Simulation summary

We ran DFT-r2SCAN on Ga2O3 (space group C2/m) (β-gallia-type structure, axes b < c < a, β = 104°, in uniaxial strain normal to (001), lateral lattice held) (remark: past the first instability in r2SCAN) and found that its separation of the gallium–oxygen neighbours most extended by the load at 10.5% applied tensile strain is 2.227 Å, its separation of the gallium–oxygen neighbours most extended by the load at 11.2% applied tensile strain is 2.280 Å, its separation of the gallium–oxygen neighbours most extended by the load at 11.6% applied tensile strain is 2.317 Å and its separation of the gallium–oxygen neighbours most extended by the load at 12% applied tensile strain is 2.586 Å.